Computed values

baddeleyite-type HfO2, C replacing O next to Sc replacing Hf, charge 0, spin 1/2, on the O site with 3 Hf at a mean 2.08 Å, about C1 symmetry, nucleus: O with 1 C at 1.39 Å, 1 Sc at 2.11 Å and 2 Hf at 2.23 to 2.73 Å, 1.39 Å from the atom with the most spin by PBEsol on HSE06 geometries -> isotropic ¹⁷O hyperfine constant A_iso -5.74 MHz, electron–nuclear dipolar coupling constant T for ¹⁷O (A∥ = A_iso + 2T) -19.2 MHz, ¹⁷O quadrupolar coupling constant C_Q -7.37 MHz, integrated spin magnetization in the atom's Voronoi volume 0.121 electrons
α-Al2O3 in R-3c, Cl on O's site next to F on O's site, charge -1, spin 1/2, about C1 symmetry, nucleus: O with 4 Al at 1.83 to 2.14 Å, 3.34 Å from the atom with the most spin by r2SCAN on HSE06 geometries (remark: this charge is never the stable one; in a test radical the isotropic part was over 25% off the all-electron value) -> isotropic ¹⁷O hyperfine constant A_iso -41.2 MHz, electron–nuclear dipolar coupling constant T for ¹⁷O (A∥ = A_iso + 2T) -4.02 MHz